{"compound": "Ga6BSb7", "space_group": "R3m", "method": "GGA-PBE", "formation energy per atom [eV atom⁻¹]": -0.01}
{"compound": "aluminium tantalate", "space_group": "P-4m2", "method": "r2SCAN meta-GGA", "formation energy per atom [eV atom⁻¹]": -3.01}